Computed values

Within transition-state theory on ωB97M-V//r²SCAN+rVV10, the reaction Ru(tmm)(CO)3 → Ru(tmm)(CO)2* + CO (Ru(tmm)(CO)3 = tricarbonyl(trimethylenemethane)ruthenium) at a full inhibitor layer of (dimethylamino)trimethylsilane (bound by SiMe3(NMe2) + H* → SiC3H9* + C2H7N; 0.7 per nm²) on SiOCH, modeled as methylated amorphous SiO2 with 2.8 Si-CH3 and 1.4 OH per nm² (lateral cell area 1.45 nm², under 10 Pa of gas) (remark: not checked against measurements; one patch of a glass that a learned potential made; the slab may have a lower form; with estimated vibrations) is found to have a k_B T² d ln k/dT for the reaction from the adsorbed state at 250 °C of 1.61 eV, a log10 of the rate constant from the adsorbed state in s⁻¹ at 250 °C of -2.4, a log10 k_r (reverse reaction, k_r in s⁻¹) at 250 °C of 9.6, an Arrhenius desorption energy E_des of the gaseous product, T = 250 °C of 0.21 eV, a log10 k_des (k_des in s⁻¹) for the gaseous product at 250 °C of 11.9 and a base-10 logarithm of the reactive sticking coefficient, 250 °C of -15.5.